Computed values

formula & symmetry & theory & remark & result \\
\hline
Rb2LaInTe4 & P2/m & r²SCAN & - & formation energy from the elements -1.23 eV atom⁻¹ \\
In7P4Sb3 & R3m & TPSS & doubtful: it includes the strain energy of another functional's geometry & formation energy from the elements -0.09 eV atom⁻¹ \\
KSrGeO3F & P-6m2 & GGA-PBEsol & - & electron effective mass m* 0.52 m0 \\
Ti2CoNi & I4/mmm & HSE & doubtful: it includes the strain energy of another functional's geometry & formation energy from the elements 0.01 eV atom⁻¹ \\
W2Cu5Pt7Au2 & I-42m & MS1 & doubtful: it includes the strain energy of another functional's geometry & formation energy from the elements -0.09 eV atom⁻¹ \\
Cs4HClBr2 & P2/m & r²SCAN & doubtful & harmonic mean of the directional hole effective masses 3.984 m0 \\
Ti2ReS3Se3 & Cm & r2SCAN+SOC & - & N(E) within ~0.2 eV of EF 0.223 states/eV per atom \\
HfPo & F-43m & PET-MAD-S 1.6 (machine-learned potential) & - & formation energy from the elements 0.67 eV atom⁻¹ \\